Relaxed structures from a DFT study of interstitial O near the interface of amorphous HfO2 on amorphous In2O3

They can include metastable forms and reference structures, such as a clean host or a free molecule. Learned potentials proposed many of the starting structures, and made any amorphous part.

A periodic cell (Hf80In104O317, charge -2), relaxed in HSE06:
501
Lattice="11 11 0 -11 11 0 0 0 26.2338" pbc="T T T"
O -0.117 9.52 0.044
O -0.13 20.508 0.013
Hf -3.271 8.118 0.245
Hf 7.73 8.126 0.247
O -1.465 7.206 0.321
O -5.216 9.453 0.325
O 5.794 9.474 0.31
O -1.467 18.168 0.3
O -0.019 4.532 0.362
Hf -5.386 5.496 0.36
Hf 5.534 5.543 0.352
O 0.012 15.56 0.405
In 1.817 16.685 0.524
O 3.908 17.441 0.527
In 1.766 5.68 0.58
O 3.835 6.48 0.566
In 9.855 11.269 0.579
O -9.946 11.864 0.568
O 1.056 11.874 0.59
In -1.16 11.247 0.652
O 7.757 11.851 0.746
O -3.252 11.858 0.764
O 2.725 3.672 1.01
O 2.722 14.681 1.008
O -8.289 9.706 1.093
O 2.733 9.715 1.126
In -6.806 8.312 1.338
In 0.763 2.91 1.407
In 4.24 8.335 1.385
In -5.258 11.347 1.416
In 5.743 11.362 1.403
In 0.769 13.921 1.435
O -4.418 7.085 1.642
O 6.493 7.158 1.645
O -7.205 12.278 1.623
O 3.788 12.293 1.626
O 8.649 9.313 1.713
O -2.358 9.353 1.707
O -1.083 1.97 1.908
In -0.286 8.335 1.908
O -1.084 12.979 1.93
In -0.265 19.328 1.892
In 7.953 13.838 2.034
In -3.05 13.857 2.035
O 1.506 18.208 2.049
O 1.468 7.218 2.092
O -5.428 15.633 2.125
O 5.587 15.612 2.144
In -8.893 11.168 2.439
In 2.11 11.177 2.462
O -4.879 13.039 2.637
O 6.124 13.026 2.647
In -6.798 14.092 2.694
In 4.209 14.086 2.707
O 0.995 4.737 2.885
O 1.002 15.738 2.92
O -2.703 15.712 3.009
O -2.711 4.664 3.088
O 0.218 10.168 3.09
O 0.229 21.156 3.079
O 1.365 1.958 3.293
O -6.802 7.612 3.331
O -5.339 10.233 3.278
O 5.642 10.229 3.27
O 1.359 12.962 3.314
O 4.186 7.615 3.37
In -3.512 9.216 3.37
In 7.468 9.218 3.36
In -4.416 16.919 3.43
In -4.41 5.912 3.45
In -0.827 5.338 3.632
In -0.832 16.338 3.625
O -0.967 7.438 3.75
In 2.363 6.468 3.785
In 2.366 17.461 3.765
O -0.921 18.438 3.751
In -0.697 1.446 3.927
In -0.708 12.465 3.953
O -2.74 13.029 4.112
O 8.267 12.979 4.108
O 3.483 4.541 4.169
O 3.493 15.538 4.173
O -3.812 7.579 4.486
O 7.206 7.568 4.466
O -8.319 10.581 4.505
O 2.671 10.588 4.531
In -4.649 11.982 4.57
In 6.347 11.974 4.576
O -6.641 13.052 4.646
In 1.577 3.619 4.651
O 4.358 13.042 4.66
In 1.588 14.622 4.668
O -0.559 3.423 4.779
In -6.769 9.084 4.831
O -0.557 14.436 4.82
In 4.212 9.088 4.858
In 0.795 9.599 5.044
O 7.87 10.427 4.987
O -3.087 10.462 4.959
In 0.804 20.595 5.038
O 2.23 8.054 5.299
O 2.245 19.049 5.272
O -4.583 5.032 5.424
O -4.584 16.03 5.407
In -2.685 3.583 5.493
In -2.699 14.593 5.529
O 1.267 5.593 5.561
In -2.029 7.513 5.644
O 1.283 16.599 5.57
In -2.025 18.524 5.633
O -0.291 0.466 5.69
O -1.758 5.488 5.689
O -0.285 11.476 5.706
O -1.775 16.494 5.669
In -6.207 14.758 5.806
In 4.8 14.755 5.812
O -5.897 10.735 6.15
In -7.787 11.901 6.112
In 3.207 11.904 6.144
O 5.085 10.733 6.184
O -4.308 13.416 6.217
O 6.701 13.409 6.216
O 1.827 2.553 6.418
O 1.827 13.553 6.433
O -0.632 8.895 6.462
O -0.632 19.899 6.46
O -6.349 7.957 6.606
O 4.638 7.963 6.625
In -1.989 10.544 6.672
In 8.999 10.552 6.673
In -0.233 4.938 7.028
In 2.607 6.736 6.986
In -0.238 15.937 6.991
In 2.613 17.738 6.968
In -4.98 6.363 7.148
In 6.02 6.372 7.131
O 4.184 5.246 7.213
O -3.391 7.875 7.185
O 7.605 7.858 7.173
O 4.17 16.245 7.213
O -1.345 3.106 7.431
In 0.342 1.582 7.526
In 0.336 12.59 7.539
O -6.782 13.377 7.45
O 4.219 13.39 7.459
O -1.353 14.119 7.462
O -9.1 10.909 7.579
O 1.897 10.925 7.629
In -4.998 12.372 7.843
In -5.25 9.343 7.856
In 5.71 9.37 7.88
In 6.003 12.388 7.86
O 1.582 5.026 8.134
O -3.58 10.778 8.056
O 7.404 10.777 8.085
O 1.55 16 8.137
O -0.91 6.433 8.333
O -0.937 17.421 8.305
O -0.857 11.098 8.4
O 10.136 11.098 8.389
In 2.965 3.609 8.544
O 1.658 18.677 8.53
O -3.711 5.156 8.595
O 1.681 7.691 8.56
In 0.399 9.284 8.6
In 2.969 14.625 8.554
O -3.737 16.152 8.61
In 0.375 20.278 8.575
O -6.269 10.944 8.952
O 4.695 10.993 9.001
In -2.712 7.168 9.079
O -5.059 7.654 9.088
O 5.943 7.686 9.088
In -2.732 18.165 9.073
In -2.279 3.495 9.339
O 1.538 2.148 9.355
O 1.502 13.181 9.367
In -2.297 14.503 9.36
In -8.307 11.325 9.553
In 2.659 11.37 9.62
O -4.373 13.369 9.578
O 6.603 13.397 9.586
In 0.713 6.055 9.73
O -1.412 8.86 9.691
In 0.679 17.06 9.69
O -1.438 19.864 9.683
O -0.508 4.32 9.955
In -2.354 10.786 9.993
In 8.628 10.809 10.01
O -0.571 15.377 10.05
O 4.038 4.178 10.181
O 4.06 15.232 10.157
In -4.976 15.458 10.168
In 6.05 15.49 10.162
O -9.588 9.944 10.377
O 1.39 9.974 10.439
O -1.698 1.803 10.598
O -1.682 12.8 10.631
O -4.28 9.966 10.768
O 6.627 10.022 10.838
In -5.345 11.754 10.802
In 5.567 11.858 10.84
In 0.407 2.901 11.107
In -5.316 7.994 11.147
In 5.652 7.994 11.137
In 0.353 13.881 11.1
O -3.061 7.298 11.162
O -3.081 18.296 11.16
O -3.162 4.256 11.287
O -7.426 7.428 11.258
O 3.56 7.432 11.252
O -7.308 12.037 11.265
O 3.6 12.177 11.336
O -3.199 15.235 11.315
O 0.457 7.178 11.441
O 0.452 18.148 11.419
O 1.662 4.806 11.517
O 1.681 15.73 11.543
O -5.25 5.901 11.71
O 5.722 5.894 11.695
In -1.308 8.266 11.818
In -1.322 19.267 11.796
In 1.983 19.595 11.838
In 1.992 8.596 11.877
In 3.647 5.423 11.963
In 3.67 16.42 11.953
O -1.965 10.273 12.07
O 8.992 10.271 12.066
In -2.729 13.568 12.44
In 8.301 13.579 12.406
O -4.255 12.144 12.474
O 6.727 12.213 12.464
O 1.143 1.773 12.746
In -3.312 5.859 12.714
O 0.955 12.586 12.718
In -3.362 16.865 12.719
O -0.774 3.696 12.838
In -7.809 13.12 12.943
O -0.766 14.671 12.886
In 0.214 16.496 12.908
In 0.238 5.53 12.986
In 7.091 10.264 13.14
In 3.032 13.259 13.062
O -6.577 14.709 13.106
O 4.454 14.713 13.104
O -5.194 8.706 13.156
O 5.803 8.65 13.155
In -3.794 10.239 13.25
O 0.202 9.069 13.3
In -0.496 11.007 13.312
O 0.158 19.991 13.284
O -1.495 6.787 13.387
O -1.517 17.756 13.373
O -7.918 9.087 13.517
O 3.112 9.092 13.55
In 10.152 10.752 13.726
O -1.73 12.559 14.012
O 9.285 12.596 13.991
O 3.98 17.091 14.149
O 3.975 6.104 14.164
O -3.826 14.443 14.166
O 7.21 14.439 14.159
O 1.631 14.879 14.218
O 1.479 4.131 14.285
Hf 0.172 2.666 14.523
O -4.242 5.974 14.551
O 8.741 9.329 14.604
O -7.308 11.973 14.574
O 3.657 12.02 14.593
Hf 0.119 13.652 14.614
O -4.287 16.98 14.568
O 0.811 6.562 14.735
Hf -6.516 8.1 14.699
Hf 4.513 8.116 14.72
O -2.27 9.283 14.694
O 0.763 17.363 14.734
In -8.773 10.435 14.794
In 2.263 10.45 14.839
Hf -5.623 15.311 14.81
Hf 5.429 15.305 14.791
O 0.514 0.553 15.096
O -4.091 11.35 15.149
O 6.887 11.326 15.109
O 0.518 11.564 15.12
Hf -0.562 18.927 15.114
Hf -0.541 8.063 15.15
Hf 2.42 5.544 15.534
Hf 2.448 16.479 15.516
Hf -3.071 13.202 15.617
Hf 7.962 13.198 15.612
O -1.302 3.579 15.659
O -1.332 14.617 15.666
O 1.161 19.825 15.679
O -4.872 8.373 15.805
O 6.23 8.42 15.781
O 1.211 8.898 15.755
O 3.582 3.882 15.909
O 3.618 14.857 15.931
O -7.174 9.754 16.057
O 3.901 9.772 16.056
Hf -6.077 11.609 16.197
Hf 4.937 11.638 16.196
O 5.911 13.598 16.243
O -1.753 6.523 16.259
O 3.356 7.233 16.335
O -5.11 13.597 16.26
O -1.813 17.474 16.253
O 3.294 18.197 16.294
Hf -3.834 6.831 16.421
Hf -3.869 17.802 16.448
O 0.959 2.463 16.526
Hf 8.028 10.022 16.469
Hf -2.897 10.081 16.498
O 9.153 11.741 16.517
O -1.847 11.838 16.592
O 0.894 13.452 16.61
O -5.28 5.35 16.677
O -5.308 16.342 16.703
O -1.057 20.177 16.806
O -0.946 9.377 16.924
Hf -1.596 4.718 17.282
Hf -1.626 15.707 17.311
Hf 0.104 0.863 17.397
O 1.759 5.077 17.382
Hf 2.267 8.534 17.417
Hf 0.098 11.774 17.414
O 1.76 16.052 17.363
Hf 2.223 19.534 17.359
O -2.975 3.227 17.452
O -4.74 10.706 17.466
O 6.263 10.725 17.468
O -2.982 14.212 17.483
O -7.332 12.173 17.607
O 3.649 12.17 17.612
Hf 2.563 3.147 17.655
O -3.183 8.377 17.726
Hf 2.58 14.127 17.659
O 7.76 8.337 17.781
O -9.547 10.419 17.858
O 1.52 10.421 17.916
Hf -4.773 14.981 18.016
Hf 6.244 14.989 17.992
O 0.667 7.493 18.129
O 0.644 18.467 18.13
O -3.353 5.617 18.231
O -3.366 16.595 18.249
O 4.411 14.428 18.567
O -6.612 14.458 18.565
O -0.389 4.47 18.77
Hf -1.05 8.623 18.848
O 8.505 10.332 18.823
O -2.505 10.366 18.827
O -0.381 15.444 18.786
Hf -1.155 19.559 18.758
O -0.986 1.663 18.907
O 1.506 1.683 18.9
O -0.907 12.55 19.046
O 1.506 12.686 18.952
O -7.818 9.044 19.122
Hf -4.417 9.67 19.119
Hf 6.569 9.683 19.147
O 3.188 9.052 19.216
Hf 1.172 5.798 19.379
O 5.823 7.849 19.423
O -5.171 7.855 19.364
Hf -8.086 11.142 19.354
Hf 2.93 11.163 19.395
Hf 1.211 16.826 19.381
O 3.12 6.278 19.593
O 2.14 14.898 19.639
O 3.141 17.291 19.563
O 2.12 3.891 19.65
O -1.989 7.241 19.914
O -6.031 10.706 19.891
O 4.968 10.777 19.875
O -1.946 18.14 19.903
Hf 0.251 13.924 20.143
O -4.886 15.477 20.085
O 6.149 15.456 20.069
Hf 0.245 2.831 20.247
Hf -3.87 6.404 20.204
Hf -3.871 17.392 20.248
O -0.517 20.757 20.204
O -0.496 9.916 20.273
Hf -2.045 11.582 20.445
Hf 9.122 11.593 20.422
Hf -6.988 7.7 20.487
Hf 4.012 7.659 20.536
Hf -6.94 14.686 20.539
Hf 4.112 14.654 20.542
O 0.458 7.454 20.62
O 7.232 12.738 20.635
O -3.779 12.802 20.602
O -7.302 12.695 20.745
O 0.531 18.372 20.687
O 3.647 12.699 20.809
O 7.096 10.146 21.087
O -3.813 10.254 21.062
O -0.045 1.008 21.208
O 0.271 4.953 21.19
O -8.873 10.627 21.207
O 1.927 10.739 21.226
O 0.286 15.879 21.189
O -1.578 2.771 21.342
O -2.631 5.22 21.332
O -2.572 16.105 21.296
O -1.39 13.448 21.35
O 5.465 6.646 21.543
O -5.534 6.668 21.478
Hf -5.382 11.783 21.494
Hf 5.658 11.761 21.533
Hf 0.839 20.112 21.692
Hf -1.119 6.552 21.848
Hf 0.847 9.085 21.762
Hf 7.484 14.482 21.812
Hf -1.096 17.519 21.848
Hf -3.559 14.479 21.853
O 1.354 2.69 22.043
O 3.241 4.767 22.022
O -3.216 7.623 22.036
O 1.101 13.455 22.004
O 3.201 15.697 21.988
O -3.202 18.529 22.017
O 2.779 19.041 22.033
O 2.776 8.069 22.071
O 5.376 13.843 22.14
O -5.624 13.856 22.128
O -1.668 11.106 22.391
O 9.081 11.142 22.462
O -1.001 19.511 22.639
O -0.992 8.523 22.664
O 4.256 10.917 22.739
O -6.691 10.983 22.759
Hf -8.504 12.095 22.789
Hf 2.504 12.068 22.819
Hf 7.993 9.531 22.89
Hf -2.967 9.558 22.916
Hf 1.32 4.51 23.02
Hf 1.329 15.431 23.02
Hf -0.739 1.725 23.115
O -4.569 4.801 23.207
O 0.679 6.53 23.188
O -4.535 15.771 23.218
O 0.654 17.432 23.206
Hf -0.749 12.76 23.29
Hf -4.564 6.814 23.363
Hf 6.465 6.793 23.412
O -2.775 13.747 23.516
O -2.808 2.825 23.561
O -4.181 11.303 23.574
O 6.726 11.298 23.564
Hf -6.549 15.38 23.649
Hf 4.446 15.4 23.63
O -4.864 8.847 23.652
O 6.128 8.813 23.672
O -10.13 11.598 23.804
O 0.847 11.589 23.839
O 3.008 13.819 23.834
O 1.132 20.024 23.804
O -0.214 3.599 23.942
O -1.715 6.236 23.937
O 1.147 9.039 23.857
O -7.858 13.774 23.873
O -1.754 17.25 23.928
O 4.521 17.449 23.931
O 4.564 6.428 24.042
Hf 2.618 7.316 24.044
O -0.229 14.626 24.008
Hf 2.599 18.313 23.986
O 2.496 5.223 24.532
O 2.493 16.224 24.514
Hf -5.971 10.318 24.553
Hf 5.017 10.32 24.554
Hf -0.532 7.849 24.708
Hf -0.538 18.865 24.684
O -2.423 8.986 24.817
O 8.56 8.97 24.812
O -7.502 8.92 24.917
O -7.832 11.431 24.89
O 3.161 11.455 24.888
O 3.495 8.931 24.954
O -1.609 12.098 25.034
O 9.395 12.108 24.975
Hf -3.533 12.736 25.112
Hf 7.476 12.716 25.074
In -1.585 4.573 25.218
In -1.564 15.704 25.32
O -4.137 6.588 25.399
O -4.102 17.546 25.441
Hf -9.24 10.13 25.501
Hf 1.76 10.142 25.547
O 4.98 14.909 25.532
O 1.257 7.337 25.623
O -5.484 12.12 25.624
O 5.499 12.134 25.625
O -5.983 14.907 25.561
O 1.262 18.354 25.596
In -7.409 13.241 25.901
In 3.577 13.259 25.896
O -3.146 3.562 26.212
O -3.08 14.546 26.193
